Within GGA-PBEsol, K2CdBr2Cl2 (C2/m, #12) is found to have a bulk modulus B0 of 19 GPa.

Na3Ag2AuF6 (C2/m, #12) (under biaxial strain of +0.8% in the (001) plane) was studied in r²SCAN, where its lattice parameter along the a axis equals 5.662 Å, its length of lattice vector b equals 9.787 Å, its cell length c equals 6.802 Å, its density ρ equals 5.457 g/cm³, its mean nearest-neighbour (NN) spacing equals 2.091 Å and its d_min(Ag–first shell) equals 2.072 Å.

IrPd (P4/mmm, #123) was studied in vdW-DF, where its ρ × λ (directional average) equals 5.250 10⁻¹⁶ Ω m², its ρλ perpendicular to the c-axis equals 5.207 10⁻¹⁶ Ω m², its ρ × λ parallel to the c axis equals 5.337 10⁻¹⁶ Ω m², its Poisson's ratio (Voigt–Reuss–Hill average) equals 0.318, its polycrystalline longitudinal elastic wave velocity vl equals 4.570 km s⁻¹ and its transverse sound velocity vt of the polycrystalline aggregate equals 2.359 km s⁻¹.

MgO2 (Pa-3, #205) (under biaxial strain of -1% in the (001) plane) was studied in MS-PBEl, where its ΔE vs. the undeformed cell equals 1.971 meV per atom and its average in-plane normal stress (+ tensile, − compressive) equals -2.826 GPa.